First-principles data

With r2SCAN+rVV10, we obtain for the reaction 1/2 N2(g) → N(surface) on Cu(111) + 1.5 N/nm² (adsorbed on the bare surface) (periodic surface cell, 0.66 nm² in area) (remark: this method missed its lab check) a mean reaction energy (from zero up to this coverage) of 1.22 eV.